First-principles data

tetragonal Sc₂HfTiOs₄ in I4/mmm; r²SCAN; net magnetic moment μ 0.00 μB/atom
Lu3Zr4Pd4 in I4/mmm; r²SCAN; shear elastic modulus 43 GPa; Young's modulus E 114 GPa
PbBi2CdMn4Al2O16 in Pm, (100) surface; r2SCAN+rVV10; surface energy γ 0.36 J/m²
BSCl in P321; optB86b-vdW; net magnetic moment μ 0.00 μB/atom
hexagonal Tl₃VO₄ in P6₃, (10-10) surface, slab: large; the study of adsorption in HSE06 (starting from r2SCAN's structures); HSE06 adsorption energy of OH 1.95 eV
hexagonal NaYPt₆Au₂B₂ in P6/mmm, (10-10) surface; r²SCAN; surface energy γ 1.44 J/m²
rhombohedral La₄Os₁₂Ir₃As₄₉ in R-3; r²SCAN; bulk elastic modulus 139 GPa
Sc2Ti3Si4 in Pnma; DFT-LDA; bulk elastic modulus 138 GPa
NiNb6S14 in R3; r2SCAN+rVV10; enthalpy of formation -1.07 eV per atom
tetragonal Ca₂MgSi₂ in P4/mbm; r²SCAN; largest site-resolved magnetic moment 0.05 Bohr magnetons; μ0M 0.05 T; Fermi-level spin polarization magnitude 27 %
tetragonal FrCsS in P4/nmm; rev-vdW-DF2; enthalpy of formation -1.06 eV per atom
tetragonal ZnSiN₂ in I-42d, (110) surface; r²SCAN; valence band maximum below the vacuum level 6.08 eV
orthorhombic Ge₂Se₃S in I2₁2₁2₁; HSE; calculated smallest direct gap 2.02 eV
Hf2NiAl3 in R-3m; r²SCAN; shear elastic modulus 104 GPa; Young's modulus E 251 GPa
trigonal ZrRu₃Al₂ in P-3m1; SCAN; net magnetic moment μ 0.00 μB/atom
rhombohedral Li₂Sn₂TeSe₂ in R-3m; r2SCAN+rVV10; enthalpy of formation -0.77 eV per atom
monoclinic Sc₂Ga₄O₉ in C2/m, (100) surface; the study of adsorption in HSE06+D4 (starting from r2SCAN's structures) (remark: at this coverage); H* adsorption energy ΔE_ads (hybrid DFT, HSE06+D4) 1.10 eV
trigonal Sc₈InSe₃S₉ in P-3m1; r²SCAN; shear elastic modulus 19 GPa; Young's modulus E 46 GPa
orthorhombic HfSn₃O₈ in Pmma; r²SCAN; volume per atom 12.2 Å3/atom
cubic Ru₂TaIn in Fm-3m, start: HSE06; G0W0@HSE06; lowest direct QP gap from one-shot GW starting from HSE06 0.31 eV; smallest vertical gap relative to the band gap Eg, both from HSE06-based G₀W₀ 0.26 eV
rhombohedral Pb₃HgRu₄O₁₄ in R-3m; r²SCAN; enthalpy of formation -1.14 eV per atom
monoclinic Ba₂Bi₂O₅ in P2₁/c; HSE; calculated band gap 3.10 eV
orthorhombic Y₂FeSbO₇ in Imma, (011) surface; r2SCAN+U (remark: may be polar); surface energy γ 1.30 J/m²
La2Ru3Al in R-3m; revTPSS; enthalpy of formation -0.25 eV per atom